Q: What does PBEsol ΔSCF on r²SCAN+rVV10 geometries give for a surface Co atom (bonded to 7 Si, and to C of the adsorbate; 0.5 Å below the adsorbate-free surface's top heavy atom) beside intact adsorbed Co2(CO)8 on adsorbate-free CoSi2(111) cut to expose an intact Si-Co-Si sandwich layer (θ = 0.91 nm⁻²) (remark: its lab check passed, but had no case like this; at best metastable, as a reacted form is lower)?
A: The core-level Co 2p3/2 binding-energy shift (relative to the substrate's own line) is 0.29 eV.

Task: estimate the HSE06 on r²SCAN geometries result for an In atom (bonded to 5 O; 3.53 Å from the defect) at an O vacancy holding two H (charge 0; as two H on metals; the missing O was bonded to 4 In; nearest metals In at 2.0 Å, In at 2.2 Å, In at 2.3 Å, In at 2.4 Å and In at 3.3 Å) in In2O3 (amorphous) (remark: such values missed their lab check, which had only other elements; a learned potential made the glass).
Answer: quadrupole coupling C_Q of ¹¹⁵In 252 MHz

Q: What does HSE06 on r²SCAN geometries give for a Ga atom (bonded to 5 O; 3.39 Å from the defect) at an O vacancy (charge +2; the missing O was bonded to 3 In and 1 Zn; nearest metals In at 2.3 Å, In at 2.3 Å, In at 2.4 Å, Zn at 2.8 Å and Zn at 3.3 Å) in In-Ga-Zn oxide (amorphous, 2:1:3 metal atomic ratio) (remark: such values missed their lab check; a learned potential made the glass)?
A: The quadrupole coupling C_Q of ⁷¹Ga is 9.4 MHz.

Task: estimate the transition-state theory with Eckart tunneling on PBE0-D3(BJ)//ωB97X-D3(BJ) result for the gas-phase oxidative addition Ir(hfac)(CO)2 + SiH2Cl2 → IrH(SiHCl2)(hfac)(CO)2 (hfac: hexafluoroacetylacetonate) (remark: the same calculation in ωB97M-V missed its lab check on rates; may be far slower at low pressure).
Answer: log10 of the rate constant in cm³ molecule⁻¹ s⁻¹ (100 °C, high-pressure limit) -21.7, log10 of the rate constant in cm³ molecule⁻¹ s⁻¹ (200 °C, high-pressure limit) -20.4, log10 of the rate constant in cm³ molecule⁻¹ s⁻¹ (300 °C, high-pressure limit) -19.5 and log10 of the rate constant in cm³ molecule⁻¹ s⁻¹ (400 °C, high-pressure limit) -18.9

Q: What does r²SCAN give for a Ga atom (bonded to 4 O; 3.48 Å from the defect) at interstitial H (charge -1; as a hydroxyl; nearest metals Ga at 2.4 Å, Ga at 2.4 Å, Ga at 2.7 Å, Zn at 2.8 Å and Ga at 3.1 Å) in amorphous Ga-Zn oxide (Ga:Zn = 2:1) (remark: such values missed their lab check; a learned potential made the glass; metals trap two of the electrons; includes a lasting rearrangement of the glass)?
A: The quadrupole coupling C_Q of ⁷¹Ga is 12.0 MHz and the field-gradient asymmetry η is 0.88.

Task: estimate the ωB97M-V/C-PCM//B3LYP-D4 result for the aqueous cleavage of the Ti-O bond of TiF3-OSi(OH)3 (a cluster model of a silicate of Ti) by H3PO4 (3 further explicit waters, etchant at 1 mol/L, a path on which the metal first binds the new group) (remark: this method missed its lab check; includes the metal's uptake of water; the metal may hold too few waters; forms with a further bridge, which can be much lower, were left out).
Answer: Gibbs energy of the reactant complex relative to the separated reactants (25 °C) -52.8 kJ/mol, Gibbs energy of the first transition state relative to the separated reactants (Ti-O forms, 25 °C) -22.0 kJ/mol, Gibbs energy of the first intermediate relative to the separated reactants (with the bond whole and a new group other than water on the metal, 25 °C) -68.7 kJ/mol, Gibbs energy of the second transition state relative to the separated reactants (H transfer, 25 °C) -41.6 kJ/mol, Gibbs energy of the second intermediate relative to the separated reactants (with the bond whole and a new group other than water on the metal, 25 °C) -48.2 kJ/mol and Gibbs energy of the third transition state relative to the separated reactants (Ti-O breaks, 25 °C) -10.7 kJ/mol

Q: What does PBEsol on HSE06 geometries give for Ga replacing Ti complexed with an O-site vacancy in rutile (TiO2) (charge +2, spin 1/2, about C1 symmetry, nucleus: Ti with 6 O at 1.87 to 2.14 Å, 2.14 Å from the atom with the most spin)?
A: The isotropic ⁴⁷Ti hyperfine coupling a is 1.94 MHz, the axial ⁴⁷Ti hyperfine coupling b (A∥ = a + 2b) is -0.16 MHz, the quadrupole coupling eQVzz/h of ⁴⁷Ti is -16.3 MHz and the net spin on the atom (in its Voronoi cell) is -0.020 electrons.

Q: What does harmonic transition-state theory on rev-vdW-DF2 give for the reaction N2H4* → 2 NH2* on Ir(211) precovered with 1.6 (MeCp) per nm² (simulation cell of 1.82 nm² in the surface plane) (remark: this method missed its lab check on clean surfaces' barriers; any barrier to entering the layer is left out)?
A: The log10 of the reaction probability per collision from the gas (300 °C, if the layer doesn't block it) is 0.0.

Task: estimate the r²SCAN result for an O atom (bonded to 3 In and 1 Ga; 2.81 Å from the defect) at an O vacancy holding one H (charge +1; as H on metal; the missing O was bonded to 2 In and 1 Ga; nearest metals Ga at 1.9 Å, In at 2.3 Å, In at 2.6 Å, In at 3.2 Å and In at 3.4 Å) in amorphous In-Ga oxide (In:Ga = 2:1) (remark: not checked against measurements; a learned potential made the glass; without the cell's charged background, about 0.2 eV higher per unit of positive charge; with the core hole its sign may differ).
Answer: initial-state O 1s binding-energy shift (relative to its element's mean in the defect-free film) 0.36 eV and initial-state O 1s binding-energy shift (relative to the same atom without the defect) 0.06 eV

Q: What does LAK on r²SCAN geometries give for a Zn atom (bonded to 4 O; 3.81 Å from the defect) at interstitial H (charge -1; as a hydroxyl; nearest metals Zn at 2.6 Å, In at 2.6 Å, In at 2.9 Å, In at 2.9 Å and In at 3.0 Å) in In-Ga-Zn oxide (amorphous, 2:1:2 metal atomic ratio) (remark: such values missed their lab check; a learned potential made the glass; it may ionize in a larger cell; metals trap two of the electrons, and in HSE06 such forms are almost never as stable as charge +1)?
A: The quadrupole coupling C_Q of ⁶⁷Zn is -23.5 MHz.

Q: What does HISS give for interstitial H near the interface of Si2N2O on Si(001) (0.4 Å into the amorphous Si2N2O from interface 2, bonded to 1 N at charge +1, bonded to 1 N at charge -1) (remark: one site in one model; a metastable level in HSE06; the H stays a proton, with its electrons on the stack's own atoms; the same calculation in HSE06 missed its lab check)?
A: The transition level above valence band of Si (0/-1) is 1.26 eV.

Q: What does LAK on r²SCAN geometries give for an O atom (bonded to 3 Ga; 3.74 Å from the defect) at an O vacancy (charge +2; the missing O was bonded to 2 Ga and 2 Zn; nearest metals Ga at 1.8 Å, Ga at 2.0 Å, Zn at 2.1 Å, Zn at 2.6 Å and Zn at 3.4 Å) in non-crystalline Ga-Zn oxide of metal composition Ga:Zn = 1:1 (remark: such values missed their lab check; a learned potential made the glass)?
A: The quadrupole coupling C_Q of ¹⁷O is 4.43 MHz.

Task: estimate the r²SCAN molecular dynamics result for the recoil ejection of F from the surface of H-passivated Si(110) (one H per top-layer Si) after substitution of F for H at 7.2 nm⁻² (single trajectory, F bonded to 1 surface Si atom and 0.03 Å lower than the highest atom, given 7.181 eV of kinetic energy along the outward normal, 1.25 nm² supercell, T = 0 K).
Answer: kinetic energy of the F along the normal (at 6.55 fs) 5.69 eV, kinetic energy of the F along the normal (at 14.22 fs) 3.77 eV, kinetic energy of the F along the normal (at 23.14 fs) 2.36 eV, kinetic energy of the F along the normal (at 33.64 fs) 1.49 eV, kinetic energy of the F along the normal (at 48.64 fs) 0.93 eV and kinetic energy of the F along the normal (at 66.64 fs) 0.66 eV

Q: What does HSE06 give for As replacing La in rhombohedral AlLaO3 [R-3c, No. 167]?
A: The distance from the As atom to its nearest neighbour, O (charge +2) is 1.77 Å, the displacement of the As atom from the lattice site (charge +2) is 1.19 Å, the distance from the As atom to its nearest neighbour, O (charge 0) is 1.85 Å, the displacement of the As atom from the lattice site (charge 0) is 0.74 Å, the distance from the As atom to its nearest neighbour, O (charge -1) is 1.88 Å and the displacement of the As atom from the lattice site (charge -1) is 0.44 Å.

Q: What does HSE06 give for Pd replacing Pb in TiZrPb2O6 [R3m, No. 160] (3a site, CN = 9 (O), d_avg = 2.77 Å)?
A: The distance from the Pd atom to its nearest neighbour, O (charge +2) is 1.99 Å, the displacement of the Pd atom from the lattice site (charge +2) is 1.95 Å, the distance from the Pd atom to its nearest neighbour, O (charge +1) is 2.00 Å, the displacement of the Pd atom from the lattice site (charge +1) is 1.69 Å, the distance from the Pd atom to its nearest neighbour, O (charge 0) is 2.01 Å and the displacement of the Pd atom from the lattice site (charge 0) is 1.50 Å.

Task: estimate the rev-vdW-DF2 result for CoCp(CO)2 adsorbed on Co/Si-terminated CoSi(100) precovered with 5.1 I per nm² (simulation cell of 1.56 nm² in the surface plane) (remark: a rough estimate, and no saddle).
Answer: energy to press the molecule through the layer, relative to the gas 1.17 eV

Task: estimate the RPBE on r²SCAN geometries result for a single interstitial V atom in a-Ru50Ti50 (optimized from starting points in the largest free-volume pockets, avg. over sites) (remark: the same calculation in r2SCAN missed its lab check; a learned potential made the glass; other atoms move most in some hops; single hops understate the barrier to diffusion).
Answer: barrier of the easiest single hop 1.08 eV

Task: estimate the PBE0-D4//rev-vdW-DF2 result for gaseous Ho2C30H54O12 in the saturated vapor over solid Ho(O2CtBu)3 (chain structure, space group P63/m, an ordered model of a disordered crystal) (remark: the same calculation in rev-vdW-DF2 missed its lab check on differences between like compounds; melting and decomposition are ignored; this method overstates metal-organics' vapor pressures, on average over tenfold; the volume may be wrong, to judge by measurements; a very soft mode may overstate the entropy and pressure).
Answer: mole fraction (at the temperature where the vapor pressure is 1 Torr) 0.081

Task: estimate the PBEsol on HSE06 geometries result for S at a substitutional site complexed with S at a substitutional site in C [Fd-3m, No. 227] (charge -1, spin 1/2, about Cs symmetry, nucleus: S with 5 C at 1.79 to 1.92 Å and 1 S at 2.35 Å, part of the defect, 2.35 Å from the atom with the most spin).
Answer: quadrupole coupling eQVzz/h of ³³S 14.5 MHz and net spin on the atom (in its Voronoi cell) 0.026 electrons

Task: estimate the DLPNO-CCSD(T)/CBS//B3LYP-D4 plus ωB97M-V/SMD solvation with no outer waters and a literature proton hydration energy result for the aqueous equilibrium [Bi(C2O4)(H2O)6]⁺ ⇌ [Bi(C2O4)(OH)(H2O)3] + 2 H2O + H⁺ (ligand, in any protonation state: oxalate) (remark: the same calculation in ωB97M-V/SMD missed its lab check; the method's mean absolute error on like measurements is 4.4 log units).
Answer: pKa at 25 °C -1.6

Q: What does rev-vdW-DF2 give for the reaction of adsorbed H2O with adsorbed F to give adsorbed HF and adsorbed OH on Ru(0001) pre-covered with 11.8 F atoms per nm² (simulation cell of 1.02 nm² in the surface plane) (remark: this method missed its lab check on clean surfaces' barriers)?
A: The activation barrier from the separately adsorbed reactants is 1.01 eV.

Q: What does PBEsol ΔSCF on r²SCAN geometries give for F replacing O complexed with Ga replacing Mg in MgO (charge 0, atom: Ga with 5 O at 2.10 to 2.29 Å and 1 F at 2.55 Å, part of the defect) (remark: such values missed their lab check, which had only other elements)?
A: The core-level Ga 2p binding-energy shift (relative to Ga on Mg's site at charge +1) is -1.82 eV.

Task: estimate the ωB97M-V/SMD//B3LYP-D4 result for the aqueous-phase reaction of HF2⁻ with SiH(SiH3)2-SiH3 (Si cluster model) that breaks the Si-Si bond (2 added explicit waters, c(etchant) = 1 mol/L, along the associative path) (remark: this method missed its lab check).
Answer: Gibbs energy of the reactant complex relative to the separated reactants (25 °C) 29.9 kJ/mol, Gibbs energy of the first transition state relative to the separated reactants (Si-F forms, 25 °C) 72.8 kJ/mol, Gibbs energy of the first intermediate relative to the separated reactants (adduct, 25 °C) 65.9 kJ/mol, Gibbs energy of the second transition state relative to the separated reactants (Si-Si breaks, 25 °C) 102.5 kJ/mol, Gibbs energy of the second intermediate relative to the separated reactants (with the bond broken and a new group on the center, 25 °C) 101.4 kJ/mol and Gibbs energy of the third transition state relative to the separated reactants (H transfer, 25 °C) 103.1 kJ/mol

Q: What does r²SCAN+rVV10 give for wurtzite AlN carrying Si on the cation sublattice at 2.08% site occupancy and C on the anion sublattice at 2.08% site occupancy (stress-free, one Al47SiCN47 SQS, most favourable unconstrained ferroelectric reversal path identified in a cell of 48 f.u.) (remark: not checked against measurements)?
A: The switching barrier is 90.1 meV per formula unit.

Task: estimate the PBEsol on HSE06 geometries result for interstitial N next to interstitial N in wurtzite AlN [P63mc] (charge +1, spin 1/2, about C1 symmetry, nucleus: N with 1 N at 1.39 Å and 3 Al at 1.88 to 1.97 Å, 2.38 Å from the atom with the most spin).
Answer: isotropic ¹⁴N hyperfine coupling a 3.63 MHz, axial ¹⁴N hyperfine coupling b (A∥ = a + 2b) 3.48 MHz, quadrupole coupling eQVzz/h of ¹⁴N 4.93 MHz and net spin on the atom (in its Voronoi cell) 0.062 electrons

Q: What does r²SCAN give for an O atom (bonded to 3 Ga; 2.90 Å from the defect) at interstitial H (charge -1; as a hydroxyl; nearest metals Ga at 2.5 Å, Ga at 2.5 Å, Ga at 2.7 Å, Ga at 3.2 Å and Ga at 3.2 Å) in amorphous Ga2O3 (remark: such values missed their lab check; a learned potential made the glass; metals trap two of the electrons)?
A: The quadrupole coupling C_Q of ¹⁷O is 5.82 MHz and the field-gradient asymmetry η is 0.22.

Q: What does B3LYP-D4/C-PCM give for the third transition state in the aqueous cleavage of the Si-O bond of Si(OH)F2-OH by HF2⁻ (3 further explicit waters, etchant at 1 mol/L, associative path; at this point: Si-O breaks)?
A: The Si-O distance (bond to the leaving group) is 2.827 Å and the magnitude of the imaginary frequency is 52 cm-1.

Task: estimate the r²SCAN ΔSCF on r²SCAN+rVV10 geometries result for an N atom (bonded to C and Mo, and to Cu of the surface) of intact adsorbed Mo(NtBu)2(NMe2)2 on bare Cu(111) slab (θ = 0.67 nm⁻²) (remark: not checked against measurements).
Answer: core-level N 1s binding-energy shift (relative to N bonded to C and Mo in gaseous Mo(NtBu)2(NMe2)2, after adding the adsorbate-free surface's work function) 0.33 eV, initial-state part of the N 1s shift (relative to N bonded to C and Mo in gaseous Mo(NtBu)2(NMe2)2, after adding the adsorbate-free surface's work function) 2.42 eV and final-state (screening) part of the N 1s shift (relative to N bonded to C and Mo in gaseous Mo(NtBu)2(NMe2)2, after adding the adsorbate-free surface's work function) -2.09 eV

Q: What does r²SCAN+rVV10 give for one O2 molecule on free-standing monolayer h-BN with a four-atom pore (one N and its three nearest neighbours) whose 6 edge atoms are each terminated by one H (at the transition state for permeation) (remark: within the noise)?
A: The imaginary wavenumber along the path with the sheet held still is 97 cm-1.

Task: estimate the LC-ωPBE-D3(BJ)/SMD//B3LYP-D4 result for the Ti–N hydrolysis step in wet etching of surface-oxidized titanium nitride by aqueous acid (H3O⁺ on the Ti(OH)3-NHTi(OH)3 cluster) (microsolvated by 3 additional H2O, c(etchant) = 1 mol/L, bond hydrolysis) (remark: this method missed its lab check; rough, as its top isn't a saddle; the metal has fewer neighbors than in many solids, so may react far more easily than its film; the metal may hold too few waters; ωB97M-V's barriers on metals are below measured ones; forms with a further bridge, which can be much lower, were left out).
Answer: Gibbs energy barrier at 25 °C (largest rise from the reactants or any minimum reached first) 29.7 kJ/mol and log10 of the Eyring rate per bond in s⁻¹ (25 °C, 1 mol/L of etchant) 7.6

Task: estimate the HISS result for F replacing O complexed with Mg replacing Si in α-quartz SiO2 (spin-polarized, total moment 0 μB at charge state +1 and 1 μB at charge state 0) (remark: it has rearranged away from the named sites; this method missed its lab check).
Answer: transition level above valence band (+1/0) 1.82 eV and transition level below conduction band (+1/0) 7.16 eV

Task: estimate the r²SCAN-D4/SMD//B3LYP-D4 result for the aqueous oxidation of the Ge-Si bond of Ge(OH)3-SiH3 (a cluster model of SiGe) by peracetic acid (3 further explicit waters, etchant at 1 mol/L, an alternative to the lowest path found, multistep oxidation) (remark: this method missed its lab check; ωB97M-V's barriers for Ge and SiGe are far above those from measured etch rates).
Answer: Gibbs energy barrier at 25 °C (largest rise from the reactants or any minimum reached first) 59.8 kJ/mol